DFT results

exchange reaction MoF6(g) + Ga(CH3)3(g) → Mo(CH3)F5(g) + Ga(CH3)2F(g); PBE0-D3(BJ)//ωB97X-D3(BJ) (ωB97X-V for some structures) (remark: not checked against measurements); activation enthalpy ΔH‡ at 298 K for the singlet pathway from isolated reactants 31.3 kJ/mol